{"formula": "full-Heusler PbPd₂Sc", "xc": "r2SCAN meta-GGA", "total magnetic moment per atom [μB per atom]": 0.00}
{"formula": "zirconium boride Zr₇B₃", "sg": "P6₃mc, hexagonal", "xc": "r2SCAN meta-GGA", "total magnetic moment per atom [μB per atom]": 0.00}
{"formula": "lithium nickel nitride Li₅NiN₂", "sg": "P3̄m1, trigonal", "xc": "DFT (PBEsol)", "total magnetic moment per atom [μB per atom]": 0.12}
{"formula": "Ag₃GeInO₅", "sg": "P2/c, monoclinic", "xc": "r2SCAN meta-GGA", "total magnetic moment per atom [μB per atom]": 0.00}
{"formula": "magnesium manganese nitride MgMnN₂", "sg": "I4̄, tetragonal", "xc": "r2SCAN meta-GGA", "total magnetic moment per atom [μB per atom]": 0.00}
{"formula": "niobium molybdenum oxide Nb₃MoO₈", "sg": "Cm, monoclinic", "xc": "r2SCAN+U", "total magnetic moment per atom [μB per atom]": 0.00}
{"formula": "BeF₄Mn₂Te", "sg": "P4̄, tetragonal", "xc": "r2SCAN+U", "total magnetic moment per atom [μB per atom]": 0.00}
{"formula": "barium tantalum rhenium oxide Ba₃Ta₄ReO₁₅", "sg": "P4/mbm, tetragonal", "xc": "HSE06 hybrid DFT", "remark": "the magnetic order is undecided", "total magnetic moment per atom [μB per atom]": 0.00}
{"formula": "rhenium iridium carbide Re₄IrC", "sg": "Pmm2, orthorhombic", "xc": "r2SCAN meta-GGA", "total magnetic moment per atom [μB per atom]": 0.00}
{"formula": "lutetium iridium oxide LuIrO₄", "sg": "P2₁/c, monoclinic", "xc": "r2SCAN meta-GGA", "total magnetic moment per atom [μB per atom]": 0.00}
{"formula": "CrO₄Ru₈Ti₃Zr₁₂", "sg": "R3̄m, rhombohedral", "xc": "r2SCAN meta-GGA", "total magnetic moment per atom [μB per atom]": 0.00}
{"formula": "Ca₃Ru intermetallic", "sg": "R3̄m, rhombohedral", "xc": "r2SCAN meta-GGA", "remark": "the magnetic order is undecided", "total magnetic moment per atom [μB per atom]": 0.07}
{"formula": "yttrium manganese phosphide Y₂Mn₃P₄", "sg": "C2/m, monoclinic", "xc": "r2SCAN+rVV10", "total magnetic moment per atom [μB per atom]": 0.00}
{"formula": "vanadium tungsten nitride VWN₃", "sg": "Pca2₁, orthorhombic", "xc": "r2SCAN meta-GGA", "total magnetic moment per atom [μB per atom]": 0.00}
{"formula": "O₅SiSnZn", "sg": "Pcca, orthorhombic", "xc": "r2SCAN+rVV10", "total magnetic moment per atom [μB per atom]": 0.00}
{"formula": "chromium vanadium oxide Cr₂VO₆", "sg": "P4₂/mnm, tetragonal", "xc": "r2SCAN+U", "total magnetic moment per atom [μB per atom]": 0.56}
{"formula": "scandium indium nitride ScInN₂", "sg": "Pna2₁, orthorhombic", "xc": "r2SCAN meta-GGA", "total magnetic moment per atom [μB per atom]": 0.00}
{"formula": "CaCoCrSe₆W", "sg": "P1, triclinic", "xc": "r2SCAN meta-GGA", "remark": "the magnetic order is undecided", "total magnetic moment per atom [μB per atom]": 0.03}
{"formula": "Lu₂Ta₅V₃Fe₂₀ intermetallic", "sg": "I4̄m2, tetragonal", "xc": "r2SCAN meta-GGA", "total magnetic moment per atom [μB per atom]": 1.38}
{"formula": "trigonal Te", "sg": "P3₁21, trigonal", "xc": "r2SCAN+rVV10", "total magnetic moment per atom [μB per atom]": 0.00}
{"formula": "F₁₂K₄SiTi", "sg": "P3̄m1, trigonal", "xc": "r2SCAN meta-GGA", "total magnetic moment per atom [μB per atom]": 0.00}
{"formula": "Ta2NiH3", "sg": "Pna21", "xc": "r2SCAN meta-GGA", "total magnetic moment per atom [μB per atom]": 0.00}
{"formula": "calcium gold oxide Ca₂Au₂O₃", "sg": "Pmm2, orthorhombic", "xc": "r2SCAN meta-GGA", "remark": "the magnetic order is undecided", "total magnetic moment per atom [μB per atom]": 0.00}
{"formula": "BiOS", "sg": "P1̄, triclinic", "xc": "r2SCAN+rVV10", "total magnetic moment per atom [μB per atom]": 0.00}
{"formula": "ScCr₂Co intermetallic", "sg": "Pmma, orthorhombic", "xc": "r2SCAN meta-GGA", "total magnetic moment per atom [μB per atom]": 0.06}
{"formula": "FeO(OH)·H₂O", "sg": "P2₁/c, monoclinic", "xc": "r2SCAN+U+rVV10", "total magnetic moment per atom [μB per atom]": 0.00}
{"formula": "BiCu(CO3)2", "sg": "Pbcn", "xc": "r2SCAN+rVV10", "total magnetic moment per atom [μB per atom]": 0.00}
{"formula": "copper hafnium tungsten sulfide CuHfWS₄", "sg": "Imm2, orthorhombic", "xc": "r2SCAN meta-GGA", "total magnetic moment per atom [μB per atom]": 0.00}
{"formula": "titanium chromium indium germanide Ti₄Cr₂InGe", "sg": "P4̄m2, tetragonal", "xc": "r2SCAN meta-GGA", "total magnetic moment per atom [μB per atom]": 0.11}
{"formula": "barium yttrium gold selenide BaYAuSe₃", "sg": "P2₁/m, monoclinic", "xc": "r2SCAN+rVV10", "total magnetic moment per atom [μB per atom]": 0.00}
{"formula": "lanthanum chromium oxide LaCrO₃", "sg": "Imma, orthorhombic", "xc": "r2SCAN+U", "total magnetic moment per atom [μB per atom]": 0.00}
{"formula": "GeHf₂O₂", "sg": "P2₁/m, monoclinic", "xc": "r2SCAN meta-GGA", "total magnetic moment per atom [μB per atom]": 0.00}